DFT results

Task: estimate the r2SCAN result for NaCl-type potassium iodide (at 1.5 GPa).
Answer: lattice constant a 6.873 Å, density 3.396 g/cm³, mean distance to the nearest neighbour 3.437 Å, shortest distance from K to its first shell of neighbours 3.437 Å, longest distance from K to its first shell of neighbours 3.437 Å and change in volume -9.080 %
Experimentally, KI (B1, Fm-3m) at ambient pressure has a density of 3.13 g/cm³. Experimentally, KI (Fm-3m) at ambient pressure has a = 7.05 Å (298 K).